{"formula": "amorphous InGaZnO_x (In/Ga/Zn molar ratio 3/2/1)", "case": "Ga atom (bonded to 4 O at 1.79 to 1.90 Å) (the higher in coupling of 2 such), undefected host, quenched structure no. 1", "xc": "HSE06 on r2SCAN geometries", "remark": "such values missed their lab check; a learned potential made the glass", "⁷¹Ga quadrupolar coupling constant C_Q [MHz]": 17.4}